Simulation summary

Calculations on In$_{3}$GaAl$_{3}$Sb$_{7}$ (indium gallium aluminum antimonide) (R3m, #160) with PBE+D3 (remark: doubtful: it includes the strain energy of another functional's geometry) yield an E$_{f}$ of -0.12 eV atom⁻¹.